Computed values

According to HSE06 hybrid DFT, a Sn-for-Al substitution in Al<sub>8</sub>SbAs<sub>7</sub> in F-43m, No. 216 (ordered alloy, 16e site, CN = 4 (As), mean bond 2.48 Å) has a closest tin–arsenic distance, charge state +1 of 2.61 angstrom, an off-centre displacement of the Sn atom at charge +1 of 0.02 angstrom, a closest tin–arsenic distance, charge state 0 of 2.68 angstrom and an off-centre displacement of the Sn atom at charge 0 of 0.14 angstrom.